First-principles data

We ran ωB97M-V/SMD//B3LYP-D4 with no outer waters on [Ag(C₅H₇O₂)(H₂O)](aq) (linear, singlet, ligand bound by 1 C; ligand, in any protonation state: acetylacetonate) and found that its HOMO energy is -8.716 eV, its LUMO energy (may be a diffuse state) is 0.383 eV, its solvation energy from a continuum solvent model is -118.9 kJ/mol and its dipole magnitude is 13.32 D.